Simulation summary

## otherwise clean silicon (001)-(2×1) surface, reaction SiH3* → SiH2* + H* (decomposition of an adsorbed fragment; the group's H moves to a surface Si atom that is three or more bonds from its site, and its Si atom bonds to a surface Si atom that is two bonds from its site) at the two atoms of one dimer (Si-SiH3 and Si-H), cell cross-section 2.36 nm² parallel to the surface
transition-state theory on HSE06-D3(BJ)//r²SCAN+rVV10 results
remark: r2SCAN+rVV10 missed its lab check on barriers; a bare dimer is flat rather than buckled in some state; a spin crossing wasn't calculated
log10 of the rate constant of crossing the barrier in s⁻¹ (400 °C): 5.9
log10 of the rate constant of crossing the barrier in s⁻¹ (600 °C): 7.4
log10 of the rate constant of crossing the barrier in s⁻¹ (800 °C): 8.4
log10 of the rate constant of crossing the barrier in s⁻¹ (1000 °C): 9.1

## dried amorphous SiO2, with strained, exposed Si and 1.4 free OH per nm², reaction O-H* + WF6 → O-WF5* + HF (first ligand exchange), 1.45 nm² cell
transition-state theory on HSE06-D3(BJ)//r²SCAN+rVV10 results
remark: r2SCAN+rVV10 missed its lab check on barriers; may bind too strongly, as part of the slab is held; one patch of a glass that a learned potential made
log10 of the rate constant of crossing the barrier in s⁻¹ (from the adsorbed state, 100 °C): 0.6
log10 of the rate constant of crossing the barrier in s⁻¹ (from the adsorbed state, 200 °C): 2.9
log10 of the rate constant of crossing the barrier in s⁻¹ (from the adsorbed state, 300 °C): 4.4
log10 of the rate constant of crossing the barrier in s⁻¹ (from the adsorbed state, 400 °C): 5.5

## dimerized Ge(100)-(2×1) with one terminal Ge-H bond per dimer atom, etch step (*Ge)2(*GeH)GeH + H2O(g) + H2O(g) → (*Ge)2GeH(OH) + *GeH2 + H2O(g) (H2O breaking the Ge-Ge dimer bond, with a second H2O as the proton's relay), computational cell spanning 1.28 nm² in the surface plane
transition-state theory on HSE06-D3(BJ)//r²SCAN+rVV10 results
remark: r2SCAN+rVV10 missed its lab check on barriers
log10 of the rate constant of crossing the barrier in s⁻¹ (from the adsorbed state, 25 °C): -9.9
log10 of the rate constant of crossing the barrier in s⁻¹ (from the adsorbed state, 250 °C): -1.0
log10 of the rate constant of crossing the barrier in s⁻¹ (from the adsorbed state, 600 °C): 3.6

## amorphous Si3N4 slab bearing 4.3 NH2 and 4.3 NH per square nanometer of surface, etch step (*N)Si(OH)3 + H2O(g) + H2O(g) → *NH + H2O(g) + Si(OH)4(g) (H2O breaking the last Si-N back bond, with a second H2O as the proton's relay; once the site has reacted with 2 H2O), reacting Si initially has nearest neighbors O at 1.63, 1.64 and 1.64 Å and N at 1.71 Å and loses its bond to the one at 1.71 Å, 1.16 nm² cell
transition-state theory on rev-vdW-DF2//r²SCAN+rVV10 results
remark: r2SCAN+rVV10 missed its lab check on barriers; its edge-sharing tetrahedra may be unusually reactive; one patch of a glass that a learned potential made; one site of one small amorphous model; the surface is metastable, as it has a lower form
log10 of the rate constant of crossing the barrier in s⁻¹ (from the adsorbed state, 25 °C): -14.6
log10 of the rate constant of crossing the barrier in s⁻¹ (from the adsorbed state, 250 °C): -3.6
log10 of the rate constant of crossing the barrier in s⁻¹ (from the adsorbed state, 600 °C): 2.2

## α-Al2O3(0001) hydroxylated to 15.3 bridging OH/nm², reaction O-H* + SnMe4 → O-SnMe3* + CH4 (first ligand exchange), calculated in a cell of 1.37 square nanometers
transition-state theory on HSE06-D3(BJ)//r²SCAN+rVV10 results
remark: r2SCAN+rVV10 missed its lab check on barriers
log10 of the rate constant of crossing the barrier in s⁻¹ (from the adsorbed state, 100 °C): -11.0
log10 of the rate constant of crossing the barrier in s⁻¹ (from the adsorbed state, 200 °C): -6.1
log10 of the rate constant of crossing the barrier in s⁻¹ (from the adsorbed state, 300 °C): -2.8
log10 of the rate constant of crossing the barrier in s⁻¹ (from the adsorbed state, 400 °C): -0.5